Simulation summary

Compound & Space group & System & Functional & Remark & Highest-frequency Γ mode without LO–TO splitting [cm^-1] \\
\hline
tetragonal Ti$_2$NiAu & P4mm, #99 & - & DFT (PBEsol) & without LO-TO splitting & 301 \\
SrCu4In & F-43m & - & DFT (PBEsol) & without LO-TO splitting & 222 \\
monoclinic Ga$_2$AlPTe$_3$ & Cm, #8 & - & PET-OMAD-S (machine-learned potential) & without LO-TO splitting & 378 \\
rhombohedral ZnSc$_4$P$_4$S & R3m, #160 & - & DFT (r2SCAN) & without LO-TO splitting & 404 \\
trigonal AlAsO$_4$ & P3$_1$21, #152 & (0001) biaxial strain, ε = -0.75% & DFT (r2SCAN) & without LO-TO splitting & 1028 \\
IrSb & P63/mmc & - & DFT (LDA) & without LO-TO splitting & 185 \\
tetragonal WPd$_3$ & I4/mmm, #139 & constrained to the NbPd$_3$ lattice & PET-OMat-S (machine-learned potential) & without LO-TO splitting & 190 \\
orthorhombic ordered In$_{0.8}$Al$_{0.2}$N & Imm2, #44 & [010] axis strained uniaxially by +1.2% & SevenNet-l3i5 (machine-learned potential) & without LO-TO splitting & 652 \\
tetragonal NaAuZn$_2$Sn & I4mm, #107 & - & HISS & without LO-TO splitting & 178 \\
trigonal ordered GaTe$_{0.75}$Se$_{0.25}$ & P3m1, #156 & at 3 GPa & rVV10 & without LO-TO splitting & 287 \\
orthorhombic ZrTi$_2$N & Cmmm, #65 & - & SevenNet-l3i5 (machine-learned potential) & without LO-TO splitting & 490 \\
orthorhombic ordered CdSe$_{0.6}$Te$_{0.4}$ & Imm2, #44 & (010) biaxial strain, ε = -1.6% & hybrid DFT (HSE06) & without LO-TO splitting & 191 \\